Computed values

According to r2SCAN, with independent particles, Au2ZnGa2 (P63/mmc) has an optical constant k of the film at 193 nm of 1.64, an optical constant n of the film at a wavelength of 193 nm of 0.91 and an absorber thickness for OD = 3 at λ = 193 nm of 69 nm.
According to r2SCAN+rVV10, with independent particles, Sn3Te2Se (P-3m1) has an optical constant k of the film at 193 nm of 1.60 and an optical constant n of the film at a wavelength of 193 nm of 1.30.